DFT results

r2SCAN+rVV10 gives ZrSe3 (P21/m) a second-order elastic constant C46 of 0.5 GPa.
r2SCAN gives VCrRh2 (P4/mmm, No. 123) a 3d orbital population per V atom (occupied states) of 3.8, an occupied V 3d band center relative to the Fermi level of -2.19 eV, a 3d orbital population per Cr atom (occupied states) of 4.9, an occupied Cr 3d band center relative to the Fermi level of -2.23 eV, a 4d orbital population per Rh atom (occupied states) of 8.3 and an occupied Rh 4d band center relative to the Fermi level of -3.25 eV.
r2SCAN+rVV10 predicts that BaHo2S4 (Pnma) has a Ho–S nearest-neighbor distance of 2.68 Å and a Ba–S nearest-neighbor distance of 3.17 Å.
r2SCAN predicts that Pd7InSn2 (I4/mmm, No. 139) has a 5s orbital population per Sn atom (occupied states) of 1.4, an occupied Sn 5s band center relative to the Fermi level of -7.96 eV, a 5p orbital population per Sn atom (occupied states) of 2.5 and an occupied Sn 5p band center relative to the Fermi level of -3.58 eV.
r2SCAN+rVV10 gives Ba2ZnBi2 (Ibam, No. 72) a dE_g/dP of -26.2 meV/GPa, a computed hydrostatic deformation potential of the gap (dE_g/dlnV) of 0.86 eV, a computed aV (lowest direct gap) of 1.09 eV and a bulk modulus B of 32.9 GPa.
r2SCAN+rVV10 gives Sr2Ge2Bi (P4/mbm, No. 127) an absorption cross section per unit volume of a small sphere in water from 400 to 700 nm of 14 μm²/μm³ and an absorption cross section per unit volume of a small sphere in water from 700 to 1350 nm of 7.8 μm²/μm³.
r2SCAN+rVV10 gives PbIn2ThTe4 (P2/m, No. 10) a Th–Te nearest-neighbor distance of 3.11 Å, a Pb–Te nearest-neighbor distance of 3.26 Å and an In–Te nearest-neighbor distance of 3.30 Å.
r2SCAN gives Y2GaAl (P2_1/m, No. 11) a ΔHf of -0.6 eV/atom.